Simulation summary

Calculations on the reaction O-SiH3* + glycol → O-SiH2(OCH2CH2OH)* + H2 (co-reactant's ligand exchange; following O-H* + SiH3(NiPr2) → O-SiH3* + HNiPr2; the grafted Si is bonded to one O of the surface) on α-cristobalite SiO2(101) slab with 4.9 single Si–OH groups per square nanometer of surface (calculated in a cell of 1.63 square nanometers) with HSE06-D3(BJ)//r2SCAN+rVV10 (remark: r2SCAN+rVV10 missed its lab check on barriers; a higher saddle may lie on the way) yield an E_act (adsorbed reactants → TS) of 1.51 eV, a transition-state energy relative to the separated reactants of 0.53 eV and a back-reaction barrier from the surface-bound products of 1.98 eV.
With rev-vdW-DF2//r2SCAN+rVV10, we obtain for the reaction Ge-H* + AlCl3 → Ge-Cl* + AlHCl2 (ligand's swap with surface hydrogen) on H-covered Ge(100)-(2×1) at 1 ML (one H per dimer atom) (cell cross-section 1.28 nm² parallel to the surface) (remark: not checked against measurements) a barrier height referenced to the adsorbed state of 0.69 eV, a transition-state energy relative to the separated reactants of -0.10 eV, a reverse barrier height with respect to the products in their adsorbed state of 0.25 eV and a ΔE‡_overall, largest rise from any state to a subsequent one, desorption step included of 1.38 eV.